r2SCAN meta-GGA gives F₁₂IrRb₆ in R3̄ a net magnetization of 0.075 T. r2SCAN meta-GGA gives FePd₂Rh in P4mm a net magnetization of 1.00 T and a P(EF) of -43 %. r2SCAN meta-GGA gives Cr₂Ni₃Rh₄ in C2/m a net magnetization of 0.15 T and a P(EF) of 57 %. r2SCAN meta-GGA predicts that Fe₂IrPt₈ in C2/m has a net magnetization of 0.66 T and a P(EF) of -1 %. r²SCAN+U predicts that AsMn₂O₆ in P321 has a net magnetization of 0.94 T and a P(EF) of 100 %. r2SCAN meta-GGA predicts that K₂O₈RbV₂Yb in P3̄m1 has a net magnetization of 0.051 T. r2SCAN meta-GGA gives MoV₁₁ in Immm a net magnetization of 0.074 T and a P(EF) of 10 %. r2SCAN meta-GGA predicts that BaSr3Ni in Pm-3m has a net magnetization of 0.019 T and a P(EF) of -51 %.